{"formula": "rhombohedral As8S3", "sg": "R-3m", "xc": "r²SCAN+D4, with independent particles", "film extinction coefficient at 193 nm": 2.25, "real part of the film's complex refractive index at 193 nm": 0.96}
{"formula": "tetragonal BaIrIn6", "sg": "P4/mmm", "xc": "r²SCAN, with independent particles", "film extinction coefficient at 193 nm": 1.92, "real part of the film's complex refractive index at 193 nm": 0.87}
{"formula": "CoAl6Si2", "sg": "P-62m", "xc": "r²SCAN, with independent particles", "film extinction coefficient at 193 nm": 2.52, "real part of the film's complex refractive index at 193 nm": 0.56}
{"formula": "tetragonal NdZnBi2", "sg": "P4/nmm", "xc": "r²SCAN+rVV10, with independent particles", "film extinction coefficient at 193 nm": 2.02, "real part of the film's complex refractive index at 193 nm": 0.93}